Simulation summary

crystal & symmetry & theory & result \\
\hline
intermetallic Rh$_{4}$Zn$_{2}$InSn & P4/mmm, No. 123 & DFT-r2SCAN & elastic constant (C11) 303 GPa; elastic constant (C12) 117 GPa; elastic constant (C13) 143 GPa; elastic constant (C33) 272 GPa; elastic constant (C44) 93.0 GPa; elastic constant (C66) 65.6 GPa \\
intermetallic Y$_{2}$NiPd & Pmc2$_{1}$, No. 26 & DFT-r2SCAN & elastic constant (C11) 114 GPa; elastic constant (C12) 86.9 GPa; elastic constant (C13) 80.5 GPa; elastic constant (C22) 120 GPa; elastic constant (C23) 58.4 GPa; elastic constant (C33) 102 GPa \\